iron (No. 225) was studied in r2SCAN+rVV10 (remark: doubtful), where its density of states within about 0.2 eV of the Fermi level equals 1.572 states/eV per atom and its mean Fermi velocity equals 3.830 10⁵ m/s.
The (110) surface of body-centered cubic potassium (14.8 Å film) was studied in r2SCAN, where its density of states within about 0.2 eV of the Fermi level equals 0.753 states/eV per atom.
Within PW91, C1 Ga2 O1 (No. 156) is found to have a density of states within about 0.2 eV of the Fermi level of 0.121 states/eV per atom.
The (110) surface of indium (No. 229) (13.4 Å film) was studied in LDA (remark: doubtful), where its density of states within about 0.2 eV of the Fermi level equals 0.535 states/eV per atom.
the hafnium titanium silicide HfTiSi₄ (No. 22) was studied in PBEsol, where its density of states within about 0.2 eV of the Fermi level equals 0.338 states/eV per atom.
Within LDA, a (110)-oriented slab of TiAu intermetallic (about 7 Å thick, with Pt for the outermost Au) is found to have a density of states within about 0.2 eV of the Fermi level of 1.336 states/eV per atom, a spin polarisation near the Fermi level of 3.89 % and a largest spin moment on one atom of 0.281 μB.
Within PBEsol, the (110) surface of TiHfCN (P4/mmm) (4.4 Å film) is found to have a density of states within about 0.2 eV of the Fermi level of 0.329 states/eV per atom.
Within PBE, TiCuAl3 (P3m1) is found to have a density of states within about 0.2 eV of the Fermi level of 0.604 states/eV per atom.
C49-titanium disilicide was studied in PBE, where its density of states within about 0.2 eV of the Fermi level equals 0.272 states/eV per atom.
The (101) surface of potassium nickel selenide KNi₂Se₂ (No. 139) (7.4 Å film) was studied in LDA, where its density of states within about 0.2 eV of the Fermi level equals 1.051 states/eV per atom.
Ru (Fm-3m) was studied in WC, where its density of states within about 0.2 eV of the Fermi level equals 1.053 states/eV per atom and its mean Fermi velocity equals 6.940 10⁵ m/s.
The (010) surface of hafnium titanium silicide HfTiSi₂ (No. 26) (10.3 Å film) was studied in LDA, where its density of states within about 0.2 eV of the Fermi level equals 0.713 states/eV per atom.
Within MS2, the (110) surface of CsRb intermetallic (No. 221) (20.3 Å film) (remark: doubtful) is found to have a density of states within about 0.2 eV of the Fermi level of 0.994 states/eV per atom.
The (110) surface of zirconium titanium silicide ZrTiSi₄ (No. 22) (4.3 Å film) was studied in PBE, where its density of states within about 0.2 eV of the Fermi level equals 0.410 states/eV per atom.
Within PBEsol, the (100) surface of MgSc₂Ga₂ intermetallic (No. 127) (10.8 Å film) is found to have a density of states within about 0.2 eV of the Fermi level of 0.924 states/eV per atom.
Within WC, the (110) surface of copper (5.0 Å film) (remark: doubtful) is found to have a density of states within about 0.2 eV of the Fermi level of 0.380 states/eV per atom.
Within WC, the (110) surface of B2 GaCo (16.3 Å film) is found to have a density of states within about 0.2 eV of the Fermi level of 0.612 states/eV per atom.
Within r2SCAN, the (010) surface of monoclinic CoGe (C2/m) (9.3 Å film) is found to have a density of states within about 0.2 eV of the Fermi level of 0.710 states/eV per atom.
Within PBEsol, HfMoN2 (P-6m2) is found to have a density of states within about 0.2 eV of the Fermi level of 0.426 states/eV per atom and a mean Fermi velocity of 4.890 10⁵ m/s.
Within PBE+D3(BJ), a two-dimensional crystal of 2H-tantalum disulfide (2 layers) is found to have a density of states within about 0.2 eV of the Fermi level of 0.741 states/eV per atom.
Within LDA, the (100) surface of Ga3 S4 Sb1 (No. 139) (8.2 Å film) (remark: doubtful) is found to have a density of states within about 0.2 eV of the Fermi level of 0.388 states/eV per atom.
The (111) surface of dirhodium phosphide (No. 225) (19.0 Å film) was studied in PBE, where its density of states within about 0.2 eV of the Fermi level equals 0.341 states/eV per atom.
Within r2SCAN, the (111) surface of Ca3Sr (Pm-3m) (9.7 Å film) (remark: doubtful) is found to have a density of states within about 0.2 eV of the Fermi level of 1.522 states/eV per atom.
Within optB88-vdW, the (010) surface of Ni2AlAs (Pmc21) (11.4 Å film) is found to have a density of states within about 0.2 eV of the Fermi level of 0.508 states/eV per atom.